{"compound": "NH2/NH-terminated β-Si3N4(0001) (6.0 NH2 nm⁻², 6.0 NH nm⁻²)", "system": "band of the symmetric N-H stretch of hydrogen-bonded NH2 bonded to Si (one mode per cell) at the reacting site after the step Ru(chd)(CO)3 → Ru(chd)(CO)2* + CO (chd = 1,3-cyclohexadiene), cell covering 1.5 square nanometres", "method": "r²SCAN+rVV10", "remark": "such values missed their lab check in r2SCAN+rVV10; the product may have lower forms; rough for a hydrogen-bonded group", "anharmonic frequency (Morse estimate) [cm-1]": 3379}
{"compound": "a-SiO2 surface at a coverage of 4.1 OH/nm²", "system": "band of the O-H stretch of hydrogen-bonded OH bonded to Si (the lower in wavenumber of 2 such; one mode per cell) at the reacting site before the step O-H* + SiMe3(OEt) → O-SiMe2(OEt)* + CH4, cell covering 1.5 square nanometres", "method": "r²SCAN+rVV10", "remark": "such values missed their lab check in r2SCAN+rVV10; one small patch, and a learned potential made the glass; rough for a hydrogen-bonded group", "anharmonic frequency (Morse estimate) [cm-1]": 3197}